DFT results

CeSn7O16 (cerium tin oxide) [P2_1/c, no. 14] by DFT-HSE06 => atomic volume 12 Å³ per atom
calcium zirconium borate (CaZr(BO3)2) [R-3, no. 148] by DFT-r2SCAN => atomic volume 11 Å³ per atom